Ta on the Ti site in rutile titanium dioxide (charge 0, spin 1/2, about C2v symmetry, nucleus: Ti with 6 O at 2.00 to 2.03 Å, with the most spin) was studied in PBEsol on HSE06 geometries (remark: not checked against measurements; the defect's images may have set the spin's place), where its ⁴⁷Ti quadrupolar coupling constant equals 10.2 MHz.